* wolfram (Pm3̄n), boron interstitial, most stable site, B next to 7 W, B taken from B2H6 with release of H2: PBEsol on rescaled r2SCAN geometries (remark: the same calculation in r2SCAN missed its lab check on heats of solution) energy of solution ΔE_sol (ZPE not included) 1.86 eV, energy of dissolution (r2SCAN ZPVE included) 1.55 eV
* Al3 Ru2 (I4/mmm), gallium-on-aluminum substitution, the lowest of the inequivalent sites: RPBE on r2SCAN geometries (remark: not checked against measurements) defect formation energy of dissolved Ga, chemical potentials fixed by bulk Ga and bulk Al 0.61 eV
* VN (P-6m2), Pd on V's site, rich limits set by the pure elements or spontaneous vacancies, ignoring other compounds: RPBE on r2SCAN geometries (remark: not checked against measurements) heat of solution of bulk palladium at the V-rich limit 5.18 eV, heat of solution of bulk palladium at the N-rich limit 3.24 eV
* molybdenum hemicarbide (Pbcn), potassium-on-molybdenum substitution: r2SCAN meta-GGA (remark: not checked against measurements) defect formation energy of dissolved K, chemical potentials fixed by bulk K and bulk Mo 5.74 eV
* cobalt disilicide (Fm3̄m), V_Co–H complex, H next to 2 Si, including the vacancy's formation, H taken from H2 gas, removed Co referred to the pure element: r2SCAN+rVV10 on rescaled r2SCAN geometries (remark: not checked against measurements) energy of solution ΔE_sol (ZPE not included) 2.58 eV, energy of dissolution (r2SCAN ZPVE included) 2.61 eV
* dinickel silicide (Pnma), aluminum interstitial: optB86b-vdW on r2SCAN geometries (remark: not checked against measurements; it pushes an atom of Si off its site) Al defect formation energy (reference: elemental bulk Al) 2.89 eV
* additional iridium atom in the amorphous La₂Hf₂O₇ matrix, charge +1, Fermi level at mid-gap, mean over cells' lowest sites: HSE06 on r2SCAN geometries (remark: not checked against measurements; a learned potential made the glass) solution energy relative to an isolated Ir atom -4.14 eV
* tantalum diboride (P6/mmm), gold-on-tantalum substitution: r2SCAN meta-GGA (remark: not checked against measurements; the ideal crystal is unstable in this method) defect formation energy of dissolved Au, chemical potentials fixed by bulk Au and bulk Ta 5.23 eV
* one Sn atom inserted into an a-C:H network containing 36% hydrogen, charge 0, mean over cells' lowest sites: HSE06 on r2SCAN geometries (remark: not checked against measurements; the glass is a bond-switching model) solution energy relative to an isolated Sn atom -1.46 eV
* vanadium aluminium carbide (P6₃/mmc), V_Al–Cl complex, Cl next to 3 V, including the vacancy's formation, Cl taken from Cl2 gas, removed Al referred to the pure element: r2SCAN+rVV10 on rescaled r2SCAN geometries (remark: not checked against measurements) energy of solution ΔE_sol (ZPE not included) 2.36 eV, energy of dissolution (r2SCAN ZPVE included) 2.40 eV
* additional nickel atom in the amorphous ZrSiO₄ matrix, charge +1, Fermi level at mid-gap, mean over cells' lowest sites: r2SCAN+rVV10 on r2SCAN geometries (remark: not checked against measurements; a learned potential made the glass) solution energy with respect to elemental bulk Ni 0.60 eV, solution energy relative to an isolated Ni atom -4.25 eV
* iridium dioxide (P4₂/mnm), V_O–B complex, B next to 3 O, host Ir displaced off the lattice sites, including the vacancy's formation, B taken from B2H6 with release of H2, removed O referred to the pure element: PBEsol on rescaled r2SCAN geometries (remark: not checked against measurements) energy of solution ΔE_sol (ZPE not included) 2.63 eV, energy of dissolution (r2SCAN ZPVE included) 2.32 eV
* TaC (Fm-3m), I trapped at a vacancy of Ta, I next to 6 C, including the vacancy's formation, I taken from I2 gas, removed Ta referred to the pure element: PBEsol on rescaled r2SCAN geometries (remark: not checked against measurements) energy of solution ΔE_sol (ZPE not included) 9.34 eV, energy of dissolution (r2SCAN ZPVE included) 9.37 eV
* tantalum heminitride (P3̄1m), beryllium-on-nitrogen substitution, the lowest of the inequivalent sites, rich limits set by the pure elements or spontaneous vacancies, ignoring other compounds: r2SCAN meta-GGA (remark: not checked against measurements) heat of solution of bulk beryllium at the Ta-rich limit 0.79 eV, heat of solution of bulk beryllium at the N-rich limit 3.88 eV
* added lanthanum atom in amorphous SiOₓ at x = 1.75, charge +2, Fermi level at mid-gap, mean over cells' lowest sites: DD-PBE0 on r2SCAN geometries (remark: not checked against measurements; the glass is a bond-switching model) solution energy relative to an isolated La atom -3.33 eV
* amorphous In2O3, one He atom, at one cell's lowest site, centred 2.28 Å from the nearest atom of the undisturbed glass, closest contact He to In 2.36 Å: r2SCAN+rVV10 (remark: not checked against measurements; a learned potential made the glass) solution energy (relative to the free gas, negative if bound) 0.45 eV, zero-point energy correction to the solution energy 0.07 eV